First-principles data

## Th2N2Te [I4/mmm], at 600 K
DFT-r2SCAN results
median heat-carrier MFP: 7.4 nm
median group velocity v_g of the heat carriers: 2.3 km s⁻¹
median phonon lifetime (heat-carrying modes): 4.5 ps

## orthorhombic CdO₃Se [Pnma], at 600 K
DFT-r2SCAN results
median heat-carrier MFP: 7.2 nm
median group velocity v_g of the heat carriers: 2.1 km s⁻¹
median phonon lifetime (heat-carrying modes): 3.3 ps

## rhombohedral thallium erbium telluride (TlErTe₂) [R3̄m], at 300 K
r²SCAN+rVV10 results
median heat-carrier MFP: 16 nm
median group velocity v_g of the heat carriers: 1.4 km s⁻¹
median phonon lifetime (heat-carrying modes): 11 ps

## CaBe2As2 [P-3m1], at 300 K
DFT-r2SCAN results
median heat-carrier MFP: 52 nm
median group velocity v_g of the heat carriers: 3.0 km s⁻¹
median phonon lifetime (heat-carrying modes): 18 ps